Calculated properties

compound	symmetry	theory	remark	excess enthalpy over a mechanical mixture of Fm-3m CoSi2 and Fm-3m PtSi2 [meV per atom]
CoPtSi4	P4/mmm	HSE06	doubtful: the cell and its end members may not have kept one structure	-19.86
PtCo3Si8	#221	r²SCAN	doubtful	0.988